MgCd$_2$ZnTe$_4$ (space group Pmm2)
functional: PET-OMAD-S (machine-learned potential)
shear modulus (Hill average): 14.43 GPa
Young's modulus (Hill average): 38.72 GPa
Poisson's ratio (Hill average): 0.341
longitudinal speed of sound in a polycrystal: 3.366 km/s
transverse speed of sound in a polycrystal: 1.652 km/s
elastic Debye temperature: 173.3 K

monoclinic Ga$_2$Se$_3$
functional: PBEsol
hole mass (harmonic mean over directions): 0.276 m_e

Y$_3$Co$_2$Sn$_3$ (space group C2/m), (001)-plane biaxial strain: -0.75%
functional: r2SCAN
longest distance from Sn to its first shell of neighbours: 3.468 Å
strain normal to the (001) plane: 0.552 %

PtCu3 (space group Pm-3m), -1% biaxial strain in the (110) plane
functional: r2SCAN
density: 12.93 g/cm³
mean distance to the nearest neighbour: 2.579 Å
shortest distance from Pt to its first shell of neighbours: 2.579 Å
longest distance from Pt to its first shell of neighbours: 2.633 Å
strain normal to the (110) plane: 1.053 %